Calculated properties

- Al2Ga2GeO8 (Cm, monoclinic), (001) in-plane biaxial strain of +1.6%: SevenNet-l3i5 (machine-learned potential) strain energy Es 5.589 meV atom⁻¹, mean in-plane stress σ∥ (positive = tensile) 5.147 GPa
- HfN (hafnium mononitride) (P63mc, hexagonal): LDA formation energy per atom -1.62 eV/atom; vs measured: HfN (Fm-3m): formation enthalpy = -1.94 eV/atom (298 K)